cation-codoped polar orthorhombic HfO$_{2}$ containing Ba (6.25% of cation sites) and Nb (12.5% of cation sites), stress-free, Hf$_{26}$Nb$_{4}$Ba$_{2}$O$_{64}$ SQS supercell, one configuration
functional: r2SCAN+rVV10
mean strain-clamped static permittivity, electronic plus ionic: 25.0
κ along the long axis a (static, fixed strain): 22.4
ε$_{b}$ at fixed strain (static): 27.3
low-frequency dielectric constant along [001], the polar axis, at constant strain: 25.2

polar orthorhombic (Pca21) HfO2 with Mg on 6.25% of the cation sites and W on 6.25% of the cation sites, stress-free, one quasi-random Hf28Mg2W2O64 cell
functional: HSE06
mean strain-clamped static permittivity, electronic plus ionic: 22.2
κ along the long axis a (static, fixed strain): 19.0
ε$_{b}$ at fixed strain (static): 24.1
low-frequency dielectric constant along [001], the polar axis, at constant strain: 23.5

ZrO$_{2}$:Sn (Pca2₁, Sn on 6.25% of cation sites), (001) film, 0% epitaxial strain, one Zr$_{30}$Sn$_{2}$O$_{64}$ SQS supercell
functional: r2SCAN
remark: not checked against measurements
mean strain-clamped static permittivity, electronic plus ionic: 25.9
ε$_{⊥}$ (static, normal to the film plane, fixed strain): 29.0
orientationally averaged ε$_{∞}$: 5.00
κ along the long axis a (static, fixed strain): 21.1
ε$_{b}$ at fixed strain (static): 27.7
low-frequency dielectric constant along [001], the polar axis, at constant strain: 29.0

rutile TiO2 with 1 In for Ti and 1 P for Ti in 16 formula units, lowest arrangement found, stress-free, space group Cm, the ideal rutile cell's axes a ≤ b, single domain at 0 K and fixed strain
functional: PBEsol
remark: the same calculation in r2SCAN+rVV10 missed its lab check; the cell is polar, so this may be a frozen ferroelectric's response; undoped rutile TiO2 comes out much too soft
avg. static dielectric constant κ: 155
static dielectric constant along a: 144
zero-frequency dielectric constant for E ∥ b: 144
total (ionic + electronic) dielectric constant in the c direction: 178

polar orthorhombic (Pca21) HfO$_{2}$ with Na on 6.25% of the cation sites and compensating vacancies on 4.69% of the O sites, stress-free, Hf$_{30}$Na$_{2}$O$_{61}$ SQS supercell, one configuration
functional: r2SCAN
mean strain-clamped static permittivity, electronic plus ionic: 24.2
κ along the long axis a (static, fixed strain): 20.4
ε$_{b}$ at fixed strain (static): 23.4
low-frequency dielectric constant along [001], the polar axis, at constant strain: 29.0

monoclinic (P21/c) HfO2 with N on 1.56% of the anion sites and H on 1.56% of the anion sites, stress-free, Hf32O62NH cell
functional: r2SCAN+rVV10
mean strain-clamped static permittivity, electronic plus ionic: 17.2
smallest eigenvalue of the static ε$_{r}$ tensor at zero strain change: 14.4
intermediate principal value of the clamped static dielectric tensor: 18.0
highest principal component of the static clamped-strain permittivity: 19.3

cation-codoped polar orthorhombic HfO$_{2}$ containing Y (3.12% of cation sites) and P (3.12% of cation sites), stress-free, Hf$_{30}$YPO$_{64}$ SQS supercell, one configuration
functional: r2SCAN+rVV10
mean strain-clamped static permittivity, electronic plus ionic: 21.3
κ along the long axis a (static, fixed strain): 18.7
ε$_{b}$ at fixed strain (static): 22.6
low-frequency dielectric constant along [001], the polar axis, at constant strain: 22.7

monoclinic (P21/c) HfO2 with Se on 6.25% of the anion sites, stress-free, Hf32O60Se4 cell
functional: PBEsol
mean strain-clamped static permittivity, electronic plus ionic: 21.3
smallest eigenvalue of the static ε$_{r}$ tensor at zero strain change: 17.9
intermediate principal value of the clamped static dielectric tensor: 22.0
highest principal component of the static clamped-strain permittivity: 24.0

perovskite-type KTaO$_{3}$, (110) film at 0% biaxial strain, space group Pm-3m, pseudocubic axes a ≤ b, single domain at 0 K and fixed strain
functional: PBEsol
remark: the same calculation in r2SCAN+rVV10 missed its lab check; the soft mode is very sensitive to the pseudopotentials
avg. static dielectric constant κ: 315
total (electronic + ionic) out-of-plane dielectric constant: 327
static dielectric constant along a: 315
zero-frequency dielectric constant for E ∥ b: 315
total (ionic + electronic) dielectric constant in the c direction: 316

cation-codoped polar orthorhombic ZrO$_{2}$ containing Sc (12.5% of cation sites) and Mo (6.25% of cation sites), stress-free, Zr$_{26}$Sc$_{4}$Mo$_{2}$O$_{64}$ SQS supercell, one configuration
functional: HSE06
mean strain-clamped static permittivity, electronic plus ionic: 26.9
κ along the long axis a (static, fixed strain): 20.7
ε$_{b}$ at fixed strain (static): 29.0
low-frequency dielectric constant along [001], the polar axis, at constant strain: 31.0

monoclinic (P21/c) Hf0.5Zr0.5O2 with Mg on 6.25% of the cation sites and W on 6.25% of the cation sites, stress-free, one quasi-random Hf14Zr14Mg2W2O64 cell
functional: r2SCAN
mean strain-clamped static permittivity, electronic plus ionic: 20.0
smallest eigenvalue of the static ε$_{r}$ tensor at zero strain change: 16.3
intermediate principal value of the clamped static dielectric tensor: 21.1
highest principal component of the static clamped-strain permittivity: 22.6

polar orthorhombic (Pca21) Hf$_{0.5}$Zr$_{0.5}$O$_{2}$ with C on 3.12% of the anion sites and compensating vacancies on 3.12% of the O sites, stress-free, Hf$_{16}$Zr$_{16}$C$_{2}$O$_{60}$ SQS supercell, one configuration
functional: PBEsol
mean strain-clamped static permittivity, electronic plus ionic: 25.7
κ along the long axis a (static, fixed strain): 22.3
ε$_{b}$ at fixed strain (static): 27.4
low-frequency dielectric constant along [001], the polar axis, at constant strain: 27.5

monoclinic (P21/c) ZrO2 with Ge on 6.25% of the cation sites and Sn on 6.25% of the cation sites, stress-free, one quasi-random Zr28Ge2Sn2O64 cell
functional: r2SCAN
mean strain-clamped static permittivity, electronic plus ionic: 19.9
smallest eigenvalue of the static ε$_{r}$ tensor at zero strain change: 16.5
intermediate principal value of the clamped static dielectric tensor: 20.1
highest principal component of the static clamped-strain permittivity: 23.2

anatase-phase TiO$_{2}$ in which 1 Be and 2 Sb replace Ti atoms in a cell of 16 formula units, stress-free P1 cell, most stable atomic arrangement found, axes from the ideal anatase lattice (a ≤ b), evaluated for a single domain at 0 K with strain clamped
functional: LDA
remark: the same calculation in r2SCAN+rVV10 missed its lab check; the cell is polar, so this may be a frozen ferroelectric's response
avg. static dielectric constant κ: 33.9
static dielectric constant along a: 43.9
zero-frequency dielectric constant for E ∥ b: 36.3
total (ionic + electronic) dielectric constant in the c direction: 21.6

rock-salt MgO with 4 Ga for Mg and 2 Mg vacancies in 16 formula units, lowest arrangement found, stress-free, space group C2/m, pseudocubic axes a ≤ b ≤ c, single domain at 0 K and fixed strain
functional: LDA
remark: the same calculation in r2SCAN+rVV10 missed its lab check; r2SCAN+rVV10 misses the rise in permittivity seen in real (Be,Mg)O films
avg. static dielectric constant κ: 13.9
static dielectric constant along a: 10.4
zero-frequency dielectric constant for E ∥ b: 10.8
total (ionic + electronic) dielectric constant in the c direction: 20.6

Be-substituted rocksalt CaO (2 Be_Ca per 16-f.u. cell), constant-strain, single-domain values at 0 K for one stress-free quasirandom P$\bar{1}$ structure, pseudocubic axes ordered a ≤ b ≤ c
functional: PBEsol
remark: the same calculation in r2SCAN+rVV10 missed its lab check
avg. static dielectric constant κ: 13.5
static dielectric constant along a: 13.4
zero-frequency dielectric constant for E ∥ b: 13.2
total (ionic + electronic) dielectric constant in the c direction: 13.9

Mg-doped monoclinic HfO$_{2}$ (P21/c) with Mg on 6.25% of cation sites and charge-compensating vacancies on 3.12% of O sites, on a (001) polar-phase template at -2% epitaxial strain, in its own energetically favored orientation, one Hf$_{30}$Mg$_{2}$O$_{62}$ quasirandom configuration
functional: PBEsol
remark: not checked against measurements
mean strain-clamped static permittivity, electronic plus ionic: 16.7
static relative permittivity perpendicular to the film plane, strain held fixed, long axis along the normal and twofold axis lying in the plane: 14.9
orientationally averaged ε$_{∞}$: 4.84
smallest eigenvalue of the static ε$_{r}$ tensor at zero strain change: 14.7
intermediate principal value of the clamped static dielectric tensor: 17.5
highest principal component of the static clamped-strain permittivity: 17.8

Ga-doped monoclinic Hf$_{0.25}$Zr$_{0.75}$O$_{2}$ (P21/c) with Ga on 6.25% of cation sites and charge-compensating vacancies on 1.56% of O sites, stress-free, Zr$_{23}$Hf$_{7}$Ga$_{2}$O$_{63}$ SQS supercell, one configuration
functional: r2SCAN
mean strain-clamped static permittivity, electronic plus ionic: 19.2
smallest eigenvalue of the static ε$_{r}$ tensor at zero strain change: 16.2
intermediate principal value of the clamped static dielectric tensor: 19.8
highest principal component of the static clamped-strain permittivity: 21.5

polar orthorhombic Hf$_{0.5}$Zr$_{0.5}$O$_{2}$ (space group Pca2_1) with 6.25% of the cations replaced by Sc and 3.12% of the anions replaced by H, stress-free, Hf$_{15}$Zr$_{15}$Sc$_{2}$O$_{62}$H$_{2}$ SQS supercell, one configuration
functional: LDA
mean strain-clamped static permittivity, electronic plus ionic: 22.3
κ along the long axis a (static, fixed strain): 19.7
ε$_{b}$ at fixed strain (static): 23.9
low-frequency dielectric constant along [001], the polar axis, at constant strain: 23.4

monoclinic (P21/c) HfO2 with Y on 12.5% of the cation sites, Ge on 6.25% of the cation sites and compensating vacancies on 3.12% of the O sites, stress-free, one quasi-random Hf26Y4Ge2O62 cell
functional: HSE06
mean strain-clamped static permittivity, electronic plus ionic: 16.8
smallest eigenvalue of the static ε$_{r}$ tensor at zero strain change: 14.5
intermediate principal value of the clamped static dielectric tensor: 17.1
highest principal component of the static clamped-strain permittivity: 18.6

tetragonal (P42/nmc) ZrO2 with Al on 12.5% of the cation sites and compensating vacancies on 3.12% of the O sites, clamped to the polar phase's (111) plane at +2% biaxial strain, in its own lowest orientation, one quasi-random Zr28Al4O62 cell
functional: PBEsol
remark: the same calculation in r2SCAN+rVV10 missed its lab check; the tetragonal cell is distorted, and is tetragonal only on average
mean strain-clamped static permittivity, electronic plus ionic: 30.1
static relative permittivity perpendicular to the film plane, strain held fixed, 4-fold axis inclined about 55° to the normal: 29.7
smallest eigenvalue of the static ε$_{r}$ tensor at zero strain change: 21.2
intermediate principal value of the clamped static dielectric tensor: 33.6
highest principal component of the static clamped-strain permittivity: 35.6

Sr-doped polar orthorhombic (Pca2_1) Hf$_{0.5}$Zr$_{0.5}$O$_{2}$ with Sr on 3.12% of cation sites, compensating vacancies on 1.56% and uncompensated vacancies on 3.12% of the O sites, stress-free, Zr$_{16}$Hf$_{15}$SrO$_{61}$ SQS supercell, one configuration
functional: PBEsol
remark: not checked against measurements
mean strain-clamped static permittivity, electronic plus ionic: 25.6
orientationally averaged ε$_{∞}$: 5.80
κ along the long axis a (static, fixed strain): 23.2
ε$_{b}$ at fixed strain (static): 27.3
low-frequency dielectric constant along [001], the polar axis, at constant strain: 26.4

Mg-doped monoclinic Hf$_{0.5}$Zr$_{0.5}$O$_{2}$ (P21/c) with Mg on 6.25% of cation sites and charge-compensating vacancies on 3.12% of O sites, on a (111) polar-phase template at -2% epitaxial strain, in its own energetically favored orientation, one Hf$_{15}$Zr$_{15}$Mg$_{2}$O$_{62}$ quasirandom configuration
functional: r2SCAN+rVV10
remark: not checked against measurements; the monoclinic phase is strongly distorted
mean strain-clamped static permittivity, electronic plus ionic: 21.7
static permittivity normal to the film at fixed strain, with its long axis at about 55° to the film's normal, its twofold axis at about 55° to the film's normal and the normal within its acute angle: 21.1
orientationally averaged ε$_{∞}$: 4.62
smallest eigenvalue of the static ε$_{r}$ tensor at zero strain change: 16.9
intermediate principal value of the clamped static dielectric tensor: 21.1
highest principal component of the static clamped-strain permittivity: 27.0

polar orthorhombic (Pca21) ZrO2 with La on 12.5% of the cation sites and W on 6.25% of the cation sites, stress-free, one quasi-random Zr26La4W2O64 cell
functional: r2SCAN
mean strain-clamped static permittivity, electronic plus ionic: 31.2
κ along the long axis a (static, fixed strain): 23.6
ε$_{b}$ at fixed strain (static): 35.8
low-frequency dielectric constant along [001], the polar axis, at constant strain: 34.1

a (110) superlattice of perovskite BaTiO3 and BaZrO3, 3 and 1 cation planes in turn, stress-free, space group Pmm2, pseudocubic axes a ≤ b, single domain at 0 K and fixed strain
functional: PBEsol
remark: the same calculation in r2SCAN+rVV10 missed its lab check; the cell is polar, so this may be a frozen ferroelectric's response
avg. static dielectric constant κ: 138
out-of-plane static dielectric constant: 161
static dielectric constant along a: 195
zero-frequency dielectric constant for E ∥ b: 195
total (ionic + electronic) dielectric constant in the c direction: 25.5

rutile TiO$_{2}$ with 1 substitutional Zn_Ti and 1 interstitial Zn in 8 formula units, Cm symmetry, lowest in energy of the configurations tested, zero-stress cell, axes as in ideal rutile (a ≤ b), single domain at constant strain and 0 K
functional: LDA
remark: the same calculation in r2SCAN+rVV10 missed its lab check; functionals give different forms of the rutile cell; functionals disagree over twofold along one direction; functionals disagree on whether it's polar; the relaxation didn't fully converge; undoped rutile TiO2 comes out much too soft
avg. static dielectric constant κ: 105
static dielectric constant along a: 124
zero-frequency dielectric constant for E ∥ b: 82.5
total (ionic + electronic) dielectric constant in the c direction: 108

Pca21 ZrO$_{2}$ with S replacing 1.56% of the anions, Zr$_{32}$O$_{63}$S cell at its equilibrium lattice parameters
functional: PBEsol
mean strain-clamped static permittivity, electronic plus ionic: 26.7
κ along the long axis a (static, fixed strain): 23.3
ε$_{b}$ at fixed strain (static): 29.4
low-frequency dielectric constant along [001], the polar axis, at constant strain: 27.5

polar orthorhombic (Pca21) HfO$_{2}$ with N on 3.12% of the anion sites and compensating vacancies on 1.56% of the O sites, (001) epilayer, biaxial strain ε$_{∥}$ = 0%, cell contents Hf$_{32}$O$_{61}$N$_{2}$
functional: LDA
remark: not checked against measurements
mean strain-clamped static permittivity, electronic plus ionic: 21.0
ε$_{⊥}$ (static, normal to the film plane, fixed strain): 21.3
orientationally averaged ε$_{∞}$: 5.24
κ along the long axis a (static, fixed strain): 19.0
ε$_{b}$ at fixed strain (static): 22.6
low-frequency dielectric constant along [001], the polar axis, at constant strain: 21.3

HfO$_{2}$ (polar orthorhombic, Pca2_1) co-doped with La on 12.5% and Si on 6.25% of cation sites, with charge-compensating vacancies on 3.12% of the O sublattice, stress-free, Hf$_{26}$La$_{4}$Si$_{2}$O$_{62}$ SQS supercell, one configuration
functional: r2SCAN+rVV10
mean strain-clamped static permittivity, electronic plus ionic: 23.8
κ along the long axis a (static, fixed strain): 22.0
ε$_{b}$ at fixed strain (static): 25.3
low-frequency dielectric constant along [001], the polar axis, at constant strain: 24.3

P42/nmc tetragonal Hf$_{0.25}$Zr$_{0.75}$O$_{2}$, Ba on 3.12% of cation sites, compensating O vacancies on 1.56% of O sites, stress-free, Zr$_{24}$Hf$_{7}$BaO$_{63}$ SQS supercell, one configuration
functional: HSE06
remark: the same calculation in r2SCAN+rVV10 missed its lab check; the tetragonal cell is distorted, and is tetragonal only on average
mean strain-clamped static permittivity, electronic plus ionic: 33.1
smallest eigenvalue of the static ε$_{r}$ tensor at zero strain change: 21.2
intermediate principal value of the clamped static dielectric tensor: 34.7
highest principal component of the static clamped-strain permittivity: 43.4

tetragonal (P42/nmc) HfO2 with Mg on 6.25% of the cation sites and Mo on 6.25% of the cation sites, stress-free, one quasi-random Hf28Mg2Mo2O64 cell
functional: HSE06
remark: the same calculation in r2SCAN+rVV10 missed its lab check; the tetragonal cell is distorted, and is tetragonal only on average
mean strain-clamped static permittivity, electronic plus ionic: 33.8
smallest eigenvalue of the static ε$_{r}$ tensor at zero strain change: 21.0
intermediate principal value of the clamped static dielectric tensor: 31.7
highest principal component of the static clamped-strain permittivity: 48.6

perovskite-phase BaTiO$_{3}$ with Bi occupying 2 of the Ba sites and Sc occupying 2 of the Ti sites in 8 formula units, a single quasirandom cell relaxed at zero stress, Cm, a ≤ b ≤ c in the pseudocubic frame, one domain at 0 K, clamped strain
functional: LDA
remark: the same calculation in r2SCAN+rVV10 missed its lab check; the cell is polar, so this may be a frozen ferroelectric's response
avg. static dielectric constant κ: 58.8
static dielectric constant along a: 74.6
zero-frequency dielectric constant for E ∥ b: 74.6
total (ionic + electronic) dielectric constant in the c direction: 27.2